GGA-PBE predicts that SnMg2GeN4 in Pc (biaxially strained by +1.5% in the (100) plane, cell otherwise fixed) has a conduction-band effective mass of 0.18 m_0.

PBE+D3 predicts that Sn2Cs2Cl3Br3 in Pmmm has a conduction-band effective mass of 0.11 m_0.

GGA-PBEsol predicts that vacancy-ordered double perovskite PtCs2Cl6 in Fm-3m (uniaxially strained by +0.5% along [111]) has a conduction-band effective mass of 0.83 m_0.

rSCAN gives AlAsO4 in P3_221 a conduction-band effective mass of 0.50 m_0.

r²SCAN gives Ca2KRbF6 in Fm-3m (uniaxially strained by +3% along [001]) a conduction-band effective mass of 0.54 m_0.

GGA-PBEsol gives Pb3Ge2Te5 in R-3m ((10-10) biaxial strain, ε = +1%) a conduction-band effective mass of 0.11 m_0.

rev-vdW-DF2 predicts that MoWTe4 in C2/m (+3.6% uniaxial strain along [010]) (remark: doubtful) has a conduction-band effective mass of 0.54 m_0.

WC predicts that CaRb2H4 in I4/mmm ((110) biaxial strain, ε = -2%) has a conduction-band effective mass of 0.71 m_0.

SCAN predicts that AlGaAsSb in P3m1 ((0001) biaxial strain, ε = -2%) has a conduction-band effective mass of 0.30 m_0.

mBJ+SOC predicts that YbNaTe2 in R-3m has a conduction-band effective mass of 0.47 m_0.

PBE+D3(BJ) predicts that Cs2SiSe3 in C2/m (sheared by +1.8% between the [001] and [010] axes) has a conduction-band effective mass of 1.20 m_0.

r²SCAN predicts that HfSi3O8 in C222 has a conduction-band effective mass of 1.92 m_0.

GGA-PBEsol gives ScAlN2 in Cm (-3% uniaxial strain along [001]) a conduction-band effective mass of 0.78 m_0.

GGA-PBEsol gives TiZrHf2O8 in Cm (under 2 GPa pressure) a conduction-band effective mass of 1.00 m_0.

rev-vdW-DF2 predicts that PbSnCl4 in R-3m has a conduction-band effective mass of 0.67 m_0.

GGA-PBEsol predicts that cubic perovskite TiPbO3 (remark: doubtful) has a conduction-band effective mass of 0.64 m_0.